* Mg2Sc2Ag3 in R-3m, on the lattice of Mg2Sc2Pt3: PBEsol DOS near EF (about ±0.2 eV) 0.552 states/eV per atom
* GaMg2Ti in P4/mmm: LDA volume per atom 17 Å3/atom
* CaSiZn in P63/mmc: HISS lowest zone-center optical phonon frequency (negative if imaginary) 97.56 cm-1
* TiCuZnGe in Pmmm: PBEsol (remark: without LO-TO splitting) highest Γ-point phonon frequency 307 cm-1